Relaxed structures from a DFT study of Ga on In's site at the In core of the 30° Shockley partial in InP (F-43m)

They can include metastable forms and reference structures, such as a clean host or a free molecule. Learned potentials proposed many of the starting structures, and made any amorphous part.

The defect in the dipole's cell (GaIn287P288), relaxed in r2SCAN:
576
Lattice="22.3452 -20.4671 0.9988 21.172 20.4671 -0.9253 0 0 16.707" pbc="T T T"
P 13.006 9.795 -0.404
P 27.513 9.778 -0.254
In 15.433 10.645 -0.281
In 29.913 10.632 -0.343
P 15.461 13.208 -0.263
P 17.896 6.391 -0.227
P 25.145 6.373 -0.192
In 20.316 7.23 -0.19
In 27.551 7.222 -0.249
P 20.285 9.786 -0.208
In 22.699 10.631 -0.202
P 22.699 13.188 -0.165
In 17.888 14.047 -0.177
In 25.105 14.037 -0.198
In 25.225 3.817 -0.125
P 17.965 16.604 -0.087
P 25.13 16.593 -0.117
In 20.386 17.476 -0.063
In 15.862 0.444 0.036
In 22.945 0.415 0.027
P 13.524 -0.479 0.141
In 27.991 -2.97 0.242
In 13.549 -3.035 0.294
P 30.529 -7.225 0.394
P 32.975 -3.73 0.371
In 11.177 -6.571 0.484
In 32.948 -6.31 0.486
P 11.228 -4.054 0.495
P 8.739 -7.291 0.619
In 6.348 -3.007 0.738
In 35.423 -2.918 0.839
P 6.396 -0.442 0.871
In 4.062 0.471 0.989
P 42.952 -0.432 1.086
In 40.552 0.432 1.142
P 4.407 3.006 1.244
P 35.734 -0.401 1.293
In 6.859 3.836 1.305
P 6.921 6.392 1.421
In 35.901 3.868 1.483
P 9.977 -0.638 1.632
P 33.45 3.216 1.573
P 35.97 6.425 1.555
In 9.36 7.21 1.618
P 11.893 2.924 1.718
In 31.145 7.269 1.7
P 31.133 9.818 1.727
In 11.794 10.679 1.665
In 14.304 3.83 1.845
P 14.244 6.387 1.764
P 28.76 6.385 1.832
In 16.669 7.235 1.849
P 16.652 9.793 1.818
In 26.313 10.628 1.842
In 28.875 3.825 1.864
P 21.527 6.379 1.906
In 23.939 7.225 1.896
P 23.904 9.781 1.884
In 19.074 10.637 1.879
P 19.092 13.195 1.914
P 26.305 13.184 1.876
In 21.506 14.049 1.932
P 31.259 -0.441 1.983
In 33.528 0.7 2.042
P 19.189 2.979 1.957
P 26.461 2.979 1.956
In 21.604 3.824 1.975
P 21.566 16.607 2.022
In 23.977 17.472 1.997
P 24.163 -0.438 2.124
In 12.245 0.413 2.143
In 19.353 0.429 2.137
In 26.556 0.426 2.104
In 21.925 -16.618 2.244
P 16.951 -0.424 2.187
P 19.516 -17.478 2.285
P 22.002 -14.06 2.332
In 24.418 -13.208 2.339
In 21.992 -6.39 2.34
P 21.926 -3.835 2.265
In 17.103 -2.979 2.3
In 24.339 -2.989 2.275
In 17.194 -13.194 2.393
P 17.198 -10.639 2.426
P 24.443 -10.649 2.371
In 19.606 -9.793 2.375
In 26.864 -9.803 2.417
P 19.581 -7.237 2.358
P 26.856 -7.244 2.386
In 14.752 -6.405 2.447
P 14.71 -3.847 2.409
P 29.235 -3.83 2.359
In 31.655 -2.937 2.395
In 29.277 -6.388 2.46
In 9.963 -3.104 2.477
P 31.728 -10.682 2.563
In 12.373 -9.823 2.566
P 12.357 -7.272 2.609
P 34.164 -7.213 2.6
In 7.535 -6.441 2.716
In 36.6 -6.396 2.823
P 7.56 -3.887 2.776
In 7.825 0.431 2.803
P 36.663 -3.839 2.908
In 39.109 -3.006 3.01
P 2.975 -0.435 3.095
In 0.585 0.439 3.147
P 39.424 -0.464 3.24
In 37.041 0.365 3.362
P 8.135 2.932 3.378
P 37.077 2.957 3.551
In 10.592 3.728 3.746
P 10.584 6.312 3.729
In 34.776 7.267 3.657
In 32.385 3.993 3.779
P 32.346 6.522 3.799
In 13.001 7.217 3.835
P 13.006 9.791 3.773
In 29.93 10.647 3.83
In 27.559 7.234 3.922
P 27.526 9.791 3.92
In 15.433 10.636 3.9
P 15.46 13.198 3.922
P 15.528 2.974 3.971
P 30.044 2.974 3.967
In 17.955 3.823 4.027
In 25.242 3.826 4.038
P 17.887 6.38 3.951
P 25.154 6.382 3.984
In 20.307 7.227 3.987
P 20.285 9.786 3.969
In 22.7 10.637 3.974
P 22.713 13.198 4.011
In 17.884 14.041 4.008
In 25.123 14.055 3.977
In 30.15 0.398 4.129
P 22.834 2.976 4.067
P 17.949 16.598 4.105
P 25.19 16.617 4.059
In 20.369 17.466 4.122
P 20.585 -0.432 4.216
P 27.752 -0.443 4.21
In 15.661 0.429 4.236
In 22.979 0.424 4.206
P 23.126 -17.47 4.329
In 25.547 -16.609 4.338
In 20.722 -2.985 4.35
In 18.297 -16.625 4.381
P 25.627 -14.052 4.432
In 20.794 -13.207 4.426
P 23.208 -7.239 4.436
P 18.32 -3.836 4.382
P 25.566 -3.841 4.381
In 27.985 -2.987 4.421
P 13.222 -0.434 4.369
P 18.387 -14.062 4.468
In 28.052 -13.205 4.501
P 20.811 -10.646 4.461
P 28.091 -10.643 4.517
In 16.002 -9.797 4.525
In 23.226 -9.797 4.456
P 15.976 -7.245 4.519
In 18.378 -6.391 4.45
In 25.628 -6.397 4.463
P 32.992 -3.723 4.542
In 13.476 -2.985 4.475
P 13.604 -10.656 4.621
In 30.519 -9.791 4.63
P 30.534 -7.217 4.567
In 11.114 -6.361 4.67
In 32.953 -6.307 4.658
P 11.059 -3.768 4.688
P 8.735 -7.264 4.795
In 6.434 -2.999 4.906
In 33.601 0.684 4.933
In 35.461 -2.96 5
P 6.738 -0.438 4.996
In 4.291 0.431 5.134
P 42.912 -0.444 5.291
P 35.822 -0.458 5.448
In 40.533 0.435 5.365
P 4.441 2.986 5.411
In 6.881 3.82 5.463
P 6.932 6.383 5.584
In 35.948 3.904 5.66
P 35.982 6.451 5.736
P 33.567 3.099 5.843
In 9.363 7.211 5.786
In 11.795 10.678 5.84
P 11.843 2.889 5.926
P 14.23 6.364 5.946
In 31.144 7.296 5.906
P 31.131 9.839 5.917
In 14.276 3.799 6.035
In 28.829 3.834 6.034
P 28.761 6.393 6.008
In 16.658 7.221 6.028
P 16.649 9.783 5.999
In 26.311 10.624 6.015
P 19.194 2.981 6.127
P 26.433 2.973 6.141
In 21.608 3.826 6.142
P 21.526 6.38 6.079
In 23.937 7.225 6.068
P 23.903 9.78 6.059
In 19.071 10.63 6.057
P 19.094 13.189 6.093
P 26.299 13.178 6.057
In 21.509 14.047 6.107
P 31.528 -0.351 6.199
P 21.573 16.606 6.194
In 23.983 17.48 6.158
P 16.967 -0.433 6.283
P 24.172 -0.437 6.314
In 19.36 0.43 6.271
In 26.569 0.42 6.289
In 21.918 -16.61 6.423
P 19.507 -17.472 6.461
P 22 -14.052 6.51
In 24.414 -13.195 6.518
P 24.446 -10.637 6.547
P 19.584 -7.231 6.543
In 21.997 -6.388 6.522
P 14.71 -3.854 6.535
P 21.931 -3.832 6.452
P 29.266 -3.808 6.53
In 17.102 -2.985 6.456
In 24.345 -2.989 6.456
In 17.211 -13.183 6.57
P 17.206 -10.629 6.61
In 19.613 -9.787 6.556
In 26.869 -9.791 6.596
P 26.868 -7.23 6.562
In 14.758 -6.409 6.605
In 29.294 -6.372 6.635
In 31.683 -2.882 6.559
In 12.104 0.405 6.565
P 31.728 -10.681 6.736
In 12.377 -9.824 6.7
P 12.361 -7.275 6.698
P 34.162 -7.214 6.776
In 7.53 -6.454 6.904
In 9.928 -3.102 6.917
In 36.6 -6.406 7.008
P 7.53 -3.906 6.996
P 36.657 -3.848 7.101
In 39.096 -2.995 7.198
P 3.012 -0.425 7.193
In 7.683 0.448 7.23
In 0.617 0.441 7.284
P 39.337 -0.442 7.444
In 36.958 0.462 7.529
P 8.091 2.968 7.579
P 9.934 -0.628 7.743
P 37.103 3.012 7.744
In 34.769 7.291 7.833
In 10.562 3.748 7.942
In 32.378 3.914 7.944
P 10.575 6.327 7.907
P 13.005 9.796 7.949
P 32.362 6.462 7.972
In 12.997 7.223 8.012
In 29.911 10.64 8.017
P 15.56 2.98 8.144
P 30.018 3.005 8.144
P 17.896 6.392 8.128
In 27.547 7.227 8.098
P 20.286 9.785 8.147
P 27.513 9.781 8.098
In 15.433 10.641 8.08
P 15.461 13.204 8.108
In 30.21 0.456 8.232
P 22.811 2.971 8.245
In 17.974 3.841 8.2
In 25.215 3.823 8.219
P 25.142 6.378 8.159
In 20.315 7.23 8.164
In 22.7 10.63 8.152
P 22.702 13.186 8.19
In 17.887 14.05 8.182
In 25.108 14.036 8.156
P 25.133 16.592 8.238
P 17.959 16.609 8.279
In 20.384 17.476 8.297
P 20.535 -0.428 8.393
P 27.819 -0.431 8.372
In 15.86 0.446 8.389
In 22.941 0.417 8.378
P 23.13 -17.468 8.501
In 25.555 -16.611 8.499
In 20.703 -2.98 8.525
P 13.523 -0.478 8.494
In 18.337 -16.612 8.576
P 25.63 -14.053 8.599
In 20.802 -13.2 8.608
P 20.82 -10.641 8.64
In 23.234 -9.792 8.636
P 23.219 -7.234 8.613
In 18.364 -6.385 8.628
In 25.639 -6.388 8.64
P 18.296 -3.828 8.56
P 25.586 -3.831 8.557
In 13.55 -3.033 8.648
In 28.009 -2.981 8.593
P 18.394 -14.052 8.65
In 28.059 -13.218 8.668
P 28.09 -10.652 8.692
In 15.987 -9.789 8.703
P 15.956 -7.233 8.7
P 30.527 -7.223 8.747
P 32.965 -3.741 8.721
P 13.576 -10.622 8.799
In 30.516 -9.798 8.806
In 11.178 -6.569 8.838
In 32.948 -6.326 8.838
P 11.228 -4.052 8.848
P 8.739 -7.284 8.975
In 6.35 -3.008 9.093
In 35.414 -2.995 9.18
P 6.4 -0.444 9.228
In 4.068 0.472 9.348
P 42.952 -0.432 9.454
In 40.554 0.434 9.528
P 35.715 -0.448 9.586
P 4.408 3.007 9.597
In 6.86 3.837 9.658
P 6.922 6.393 9.774
In 35.977 3.907 9.866
P 35.97 6.451 9.909
P 9.979 -0.638 9.986
In 33.552 0.674 10.024
In 9.36 7.21 9.971
In 11.794 10.679 10.019
P 11.894 2.925 10.072
P 33.552 3.156 10.093
P 14.245 6.388 10.118
In 31.15 7.278 10.072
P 31.133 9.826 10.089
In 14.305 3.831 10.199
In 28.808 3.845 10.232
P 28.759 6.399 10.182
In 16.669 7.234 10.206
P 16.653 9.793 10.178
P 23.905 9.781 10.238
In 19.075 10.636 10.233
In 26.314 10.627 10.196
P 26.307 13.184 10.23
P 19.19 2.98 10.311
P 26.42 2.972 10.311
In 21.605 3.824 10.33
P 21.526 6.379 10.26
In 23.938 7.225 10.25
P 19.093 13.194 10.269
In 21.508 14.047 10.287
P 31.369 -0.434 10.409
In 26.572 0.419 10.436
P 21.568 16.605 10.377
In 23.979 17.471 10.352
P 16.947 -0.424 10.539
P 24.173 -0.439 10.462
In 12.247 0.413 10.497
In 19.348 0.43 10.488
In 21.926 -16.615 10.606
P 21.93 -3.833 10.617
In 24.344 -2.989 10.627
P 19.514 -17.473 10.66
P 22.003 -14.056 10.689
In 17.205 -13.185 10.749
In 24.42 -13.205 10.695
P 24.447 -10.645 10.726
In 19.61 -9.789 10.729
P 19.583 -7.234 10.711
P 26.863 -7.236 10.741
In 21.995 -6.388 10.693
P 29.253 -3.817 10.718
In 17.103 -2.978 10.654
P 17.202 -10.633 10.779
In 26.868 -9.798 10.772
In 14.753 -6.404 10.802
In 29.287 -6.382 10.819
P 14.709 -3.846 10.763
In 9.965 -3.104 10.832
In 31.692 -2.975 10.788
P 31.727 -10.681 10.916
In 12.375 -9.821 10.922
P 12.358 -7.27 10.963
P 34.159 -7.212 10.959
In 7.537 -6.441 11.075
P 7.562 -3.888 11.131
In 36.591 -6.382 11.186
In 7.83 0.432 11.158
P 36.635 -3.819 11.289
In 39.083 -2.991 11.365
P 2.978 -0.436 11.452
In 0.589 0.439 11.508
P 39.309 -0.435 11.581
P 8.136 2.933 11.73
In 36.92 0.443 11.753
P 37.064 3.01 11.966
In 34.766 7.257 12.026
In 10.594 3.73 12.099
P 10.585 6.314 12.082
P 32.349 6.463 12.147
P 13.005 9.793 12.127
In 13.002 7.219 12.189
In 29.932 10.643 12.195
P 15.529 2.973 12.325
P 29.99 2.995 12.32
In 32.351 3.918 12.262
P 17.888 6.378 12.306
P 25.152 6.381 12.337
In 20.309 7.226 12.342
In 27.555 7.237 12.278
P 20.287 9.784 12.323
P 27.526 9.793 12.276
In 15.43 10.646 12.255
In 22.701 10.635 12.329
P 15.454 13.21 12.28
In 25.125 14.053 12.332
P 22.83 2.974 12.425
In 17.957 3.821 12.383
In 25.238 3.826 12.408
P 22.716 13.195 12.365
In 17.88 14.049 12.356
P 17.941 16.607 12.449
P 25.192 16.615 12.412
P 27.756 -0.438 12.541
In 22.975 0.422 12.543
In 30.148 0.451 12.493
In 20.363 17.467 12.472
P 20.582 -0.435 12.562
In 15.662 0.428 12.591
P 23.13 -17.471 12.686
In 25.55 -16.609 12.692
P 18.318 -3.839 12.734
P 25.569 -3.839 12.733
In 20.721 -2.987 12.701
P 13.222 -0.434 12.723
In 18.302 -16.615 12.764
P 18.384 -14.054 12.829
P 25.627 -14.052 12.787
In 20.794 -13.203 12.784
P 20.811 -10.644 12.817
In 23.225 -9.796 12.811
P 23.208 -7.238 12.79
In 18.376 -6.394 12.803
In 25.628 -6.396 12.817
In 13.476 -2.986 12.83
In 27.989 -2.981 12.779
In 28.052 -13.206 12.854
P 28.089 -10.644 12.872
In 15.997 -9.803 12.881
P 15.973 -7.25 12.873
P 30.53 -7.22 12.927
P 32.988 -3.734 12.932
P 13.598 -10.665 12.976
In 30.517 -9.793 12.984
In 11.115 -6.364 13.027
In 32.951 -6.312 13.023
P 11.059 -3.771 13.043
P 8.736 -7.268 13.154
In 6.436 -2.998 13.26
In 35.434 -2.858 13.374
P 6.741 -0.438 13.35
In 4.295 0.43 13.488
P 42.879 -0.441 13.631
P 35.54 -0.324 13.738
In 40.489 0.428 13.698
P 4.445 2.985 13.763
In 6.884 3.82 13.816
P 6.933 6.383 13.937
In 35.846 3.886 14.087
P 35.961 6.436 14.103
In 9.364 7.211 14.14
In 11.796 10.681 14.196
P 11.843 2.89 14.28
P 14.231 6.364 14.3
In 31.155 7.255 14.264
P 16.649 9.784 14.349
P 31.135 9.806 14.272
P 33.447 3.113 14.382
In 14.276 3.799 14.388
In 28.848 3.84 14.446
P 21.528 6.377 14.434
P 28.757 6.394 14.36
In 16.658 7.222 14.381
In 23.939 7.222 14.426
P 23.903 9.778 14.414
In 19.071 10.632 14.407
In 26.31 10.622 14.371
P 19.093 13.191 14.439
P 26.299 13.176 14.412
P 19.195 2.977 14.483
P 26.446 2.975 14.504
In 21.608 3.823 14.501
In 21.508 14.048 14.458
P 21.573 16.607 14.541
In 23.983 17.48 14.508
P 16.969 -0.436 14.637
P 31.352 -0.409 14.551
In 19.364 0.427 14.625
In 26.542 0.419 14.616
P 24.151 -0.442 14.653
P 19.51 -17.481 14.825
In 21.918 -16.614 14.779
P 21.925 -3.837 14.804
In 17.101 -2.988 14.81
In 24.339 -2.992 14.807
P 21.996 -14.056 14.865
In 17.191 -13.195 14.932
In 24.41 -13.2 14.872
P 24.44 -10.643 14.902
In 19.604 -9.793 14.911
P 19.578 -7.237 14.897
P 26.854 -7.242 14.917
In 21.991 -6.393 14.875
P 14.709 -3.859 14.889
P 29.234 -3.832 14.892
In 31.643 -2.913 14.941
In 12.105 0.405 14.919
P 17.196 -10.639 14.966
In 26.862 -9.801 14.952
In 14.756 -6.415 14.96
In 29.277 -6.389 14.996
P 31.729 -10.681 15.09
In 12.374 -9.835 15.059
P 12.359 -7.285 15.053
P 34.162 -7.213 15.135
In 7.529 -6.454 15.26
In 9.928 -3.102 15.271
In 36.589 -6.369 15.357
P 7.53 -3.906 15.351
In 33.578 0.66 15.358
P 36.639 -3.808 15.452
In 39.088 -2.993 15.548
P 3.004 -0.424 15.538
In 0.606 0.439 15.621
In 7.684 0.449 15.583
P 39.302 -0.443 15.778
In 36.888 0.402 15.831
P 8.091 2.968 15.933
P 9.934 -0.628 16.096
P 37.086 2.968 16.099
In 34.732 7.248 16.202
In 10.562 3.749 16.295
Ga 32.366 3.977 16.316
P 10.576 6.327 16.261
P 32.334 6.357 16.332
In 12.997 7.222 16.365
P 15.559 2.979 16.498
P 30.155 3.042 16.49
In 30.109 0.448 16.58
P 22.818 2.969 16.603
In 17.973 3.839 16.554
P 20.538 -0.431 16.749
P 27.73 -0.423 16.723
P 23.135 -17.472 16.851
In 18.303 -16.626 16.922
In 25.558 -16.612 16.851
P 18.293 -3.835 16.914
P 25.572 -3.835 16.911
In 20.701 -2.984 16.879
P 18.385 -14.064 17.003
P 25.63 -14.055 16.952
In 20.791 -13.207 16.961
In 28.059 -13.219 17.021
P 28.091 -10.654 17.045
P 20.814 -10.648 16.993
In 23.227 -9.797 16.99
P 23.211 -7.239 16.967
In 18.357 -6.394 16.982
In 25.629 -6.392 16.994
In 15.971 -9.808 17.059
P 15.949 -7.248 17.054
P 13.56 -10.655 17.157
In 30.517 -9.798 17.16
